Simulation summary

A rhodium atom occupying a cobalt lattice site (Rh_Co) (site 2 of 3) in Co3Pd5Ni2 in P3m1 (16.7% Rh) was studied in HSE (remark: doubtful: the cells may be in different spin or electronic states, so their differences needn't come from the stated change), where its density of states within about 0.4 eV of the Fermi energy equals 0.493 states/eV per atom, its spin polarization ratio near the Fermi energy equals -46.45 % and its net spin magnetic moment per cell equals 17.37 μB. Rh5Si3 in Pbam was studied in r²SCAN, where its density of states within about 0.4 eV of the Fermi energy equals 0.452 states/eV per atom. Cr15Sb in I41/amd (far pair) was studied in r²SCAN, where its density of states within about 0.4 eV of the Fermi energy equals 0.833 states/eV per atom. BaLaPd2Sb2 in P-3m1 was studied in HSE (remark: doubtful), where its density of states within about 0.4 eV of the Fermi energy equals 0.285 states/eV per atom. Within GGA-PBEsol, Ni2AgTe3 in P-3m1 is found to have a density of states within about 0.4 eV of the Fermi energy of 0.400 states/eV per atom. Within GGA-PBEsol, MgZn4 in C2/m (remark: doubtful) is found to have a density of states within about 0.4 eV of the Fermi energy of 0.303 states/eV per atom. D022 tantalum trialuminide was studied in OFR2, where its density of states within about 0.4 eV of the Fermi energy equals 0.182 states/eV per atom. Ti7As2S2 in Imm2 was studied in LDA, where its density of states within about 0.4 eV of the Fermi energy equals 0.683 states/eV per atom. Sc3Ir2Ni in P-3m1 was studied in GGA-PBEsol, where its density of states within about 0.4 eV of the Fermi energy equals 0.488 states/eV per atom. A tungsten atom occupying a titanium lattice site (W_Ti) in TiRh3 in Pm-3m (1 in 8) was studied in GGA-PBEsol, where its density of states within about 0.4 eV of the Fermi energy equals 0.801 states/eV per atom. Within GGA-PBEsol, neutral scandium on the titanium site (Sc_Ti) in ScTiN in Pnma (24-atom cell) is found to have a density of states within about 0.4 eV of the Fermi energy of 0.780 states/eV per atom. A neutral Al-on-Cu antisite (site 2 of 2) in Ti2RhPtCu2Al2 in P-4m2 (32-atom cell) was studied in rev-vdW-DF2, where its density of states within about 0.4 eV of the Fermi energy equals 0.499 states/eV per atom. A copper atom occupying a cobalt lattice site (Cu_Co) (next to 1 Fe, 4 Sb and 3 Sc) in ScFeCo2Sb2 in Pmn21 (1 in 8) was studied in r²SCAN, where its density of states within about 0.4 eV of the Fermi energy equals 0.389 states/eV per atom, its spin polarization ratio near the Fermi energy equals 47.81 %, its net spin magnetic moment per cell equals 14 μB and its max. atomic spin moment m_s equals 3.203 μB. Within r2SCAN+rVV10, Bi substituting for Sb (3-fold site) in YSb4Te7 in P-3m1 (1 in 12) is found to have a density of states within about 0.4 eV of the Fermi energy of 0.390 states/eV per atom. An indium atom occupying a cobalt lattice site (In_Co) in full-Heusler Co2FeAl (1 in 16) was studied in vdW-DF2 (remark: doubtful), where its density of states within about 0.4 eV of the Fermi energy equals 0.724 states/eV per atom. Within GGA-PBEsol, a neutral vanadium vacancy defect (Va_V) (5-fold site) in V4C3 in Cmmm (28-atom cell) is found to have a density of states within about 0.4 eV of the Fermi energy of 0.544 states/eV per atom. Neutral ruthenium on the lanthanum site (Ru_La) in LaYRu2Zn in Imm2 (30-atom cell) was studied in BEEF-vdW, where its density of states within about 0.4 eV of the Fermi energy equals 0.781 states/eV per atom. CrIr5 in Amm2 was studied in LDA, where its density of states within about 0.4 eV of the Fermi energy equals 0.920 states/eV per atom. Within r²SCAN, Co substituting for Al (site 3 of 3) in TiAl2 in Cmmm (1 in 24) is found to have a density of states within about 0.4 eV of the Fermi energy of 0.522 states/eV per atom. Within GGA-PBEsol, a neutral Ag vacancy in Ba2AgCu in R3m (28-atom cell) is found to have a density of states within about 0.4 eV of the Fermi energy of 0.796 states/eV per atom. Within rev-vdW-DF2, a bismuth atom occupying a hafnium lattice site (Bi_Hf) in rock-salt hafnium carbide in Fm-3m (1 in 16) is found to have a density of states within about 0.4 eV of the Fermi energy of 0.227 states/eV per atom. W2TiMoSe8 in Cm was studied in HSE06+D3(BJ), where its density of states within about 0.4 eV of the Fermi energy equals 0.180 states/eV per atom. Within HSE12s, YPdSn in P-62m is found to have a density of states within about 0.4 eV of the Fermi energy of 0.327 states/eV per atom, an arithmetic mean of the Voigt and Reuss shear moduli of 46.95 GPa, an isotropic Young's modulus in the Voigt–Reuss–Hill (VRH) scheme of 122.0 GPa, an elastic stiffness constant C11 of 165.3 GPa, an elastic stiffness constant C12 of 57.55 GPa and an elastic stiffness constant C13 of 85.41 GPa. Within revTPSS, Ta substituting for Sc in ScAlGe in P4/nmm (1 in 8) is found to have a density of states within about 0.4 eV of the Fermi energy of 0.454 states/eV per atom. Within GGA-PBEsol, a titanium atom occupying a vanadium lattice site (Ti_V) (site 1 of 3) in V3RuRh4 in Amm2 (1 in 12) is found to have a density of states within about 0.4 eV of the Fermi energy of 1.011 states/eV per atom, a spin polarization ratio near the Fermi energy of -0.21 %, a net spin magnetic moment per cell of 0.880 μB and a max. atomic spin moment m_s of 0.231 μB. Within r²SCAN, a neutral boron interstitial defect (B_i) in Ta4Nb2C3 in P3m1 (36-atom cell) is found to have a density of states within about 0.4 eV of the Fermi energy of 0.290 states/eV per atom. Ti6N in P-31m was studied in HISS, where its density of states within about 0.4 eV of the Fermi energy equals 0.433 states/eV per atom. A neutral manganese vacancy defect (Vac_Mn) in La2MnIr3 in R-3m (24-atom cell) was studied in HSE, where its density of states within about 0.4 eV of the Fermi energy equals 0.494 states/eV per atom, its spin polarization ratio near the Fermi energy equals 5.17 %, its net spin magnetic moment per cell equals 11.46 μB and its max. atomic spin moment m_s equals 4.098 μB. A niobium atom occupying a vanadium lattice site (Nb_V) in V4Al5 in I4/mmm (1 in 12) was studied in HSE, where its density of states within about 0.4 eV of the Fermi energy equals 0.436 states/eV per atom. Within r2SCAN+SOC, Au substituting for Pt in SrCaPtAl in R3m (7.69% Au) is found to have a density of states within about 0.4 eV of the Fermi energy of 0.732 states/eV per atom. ScPd5S in P4/mmm was studied in r²SCAN, where its density of states within about 0.4 eV of the Fermi energy equals 0.403 states/eV per atom. Within GGA-PBEsol, NbAuIn in P63/mmc is found to have a density of states within about 0.4 eV of the Fermi energy of 0.898 states/eV per atom.